Crystal	Space group	Case	Theory	Remark	ΔE_sub [eV]
full-Heusler Co2MnSi	-	Cr(Co), 1 in 16	PET-OMat-S (machine-learned potential)	-	0.4
MnPd2Te4	#141	Sb(Te), 1 in 16	vdW-DF-cx	doubtful: it includes the strain energy of another functional's geometry	0.2